DFT results

WC gives Ag2CdSnS2Se2 in Aem2 (remark: doubtful: it includes the strain energy of another functional's geometry) an energy relative to the Fmm2 order of 70.50 meV/atom.
PBEsol predicts that trigonal CrRbSe2O8 in #147 has a largest spin moment on one atom of 2.710 μB.
MACE-MPA-0 (machine-learned potential) predicts that tetragonal CuCoBa2N in #123 (remark: without LO-TO splitting) has a highest zone-center phonon of 615 cm⁻¹.
MS1 predicts that hexagonal AuTi4AsO2 in #187 has a density of states within about 0.2 eV of the Fermi level of 0.435 states/eV per atom.
r2SCAN gives cubic RhMnZrGe in #216 a formation energy of -0.42 eV per atom.
MACE-MPA-0 (machine-learned potential) predicts that trigonal PbInScCl6 in #149 (uniaxial strain ∥ [0001]: +1%) has an energy relative to the unstrained cell of 0.100 meV/atom and a uniaxial stress, positive in tension of 0.093 GPa.
HSE06 predicts that Sc2TaC2 in C2/c has a calculated band gap of 0.00 eV.
PBEsol predicts that CaFeBi2O6 in R3 has a reflectance at 589 nm of 24.38 %, a refractive index at 589 nm of 2.816, an extinction coefficient at 589 nm of 0.578, a refractive index at 193 nm of 1.702 and an extinction coefficient at 193 nm of 1.936.
r2SCAN predicts that monoclinic In3PAsSb in #6 (uniaxial strain ∥ [100]: -3.6%) has a median energy of the optical transitions of 3.583 eV, an energy relative to the unstrained cell of 8.501 meV/atom and a uniaxial stress, positive in tension of -2.495 GPa.
HSE06 predicts that tetragonal Mg2Hg2S3Te in #99 (using the Hg2Cd2S3Te cell parameters) has a density of states within about 0.2 eV of the Fermi level of 0.111 states/eV per atom.
PET-OMAD-S (machine-learned potential) gives cubic MoHf6Si in #200 a formation energy of -0.11 eV per atom.
PET-OMat-S (machine-learned potential) predicts that orthorhombic Hg2Mn2MgTe5 in #44 has a formation energy of -0.28 eV per atom.